Computed values

| formula | system | method | remark | result |
|---|---|---|---|---|
| isolated system of one neutral gallium atom and one neutral strontium atom | lowest electronic state found, relative to the separated-atom limit | scalar-relativistic r2SCAN | not checked against measurements | energy relative to the separated atoms at R = 0.6 Å 1058.3 eV; energy relative to the separated atoms at R = 0.7 Å 583.9 eV; energy relative to the separated atoms at R = 0.8 Å 342.4 eV; energy relative to the separated atoms at R = 0.9 Å 213.0 eV; energy relative to the separated atoms at R = 1 Å 138.3 eV; energy relative to the separated atoms at R = 1.1 Å 92.01 eV |
| isolated system of one neutral calcium atom and one neutral iron atom | lowest electronic state found, relative to the separated-atom limit | scalar-relativistic MP2 | not checked against measurements; far from CCSD(T), as second order isn't enough | energy relative to the separated atoms at R = 1.1 Å 32.74 eV; energy relative to the separated atoms at R = 1.2 Å 17.73 eV; energy relative to the separated atoms at R = 1.3 Å 8.673 eV; energy relative to the separated atoms at R = 1.4 Å 4.495 eV; energy relative to the separated atoms at R = 1.5 Å 3.261 eV |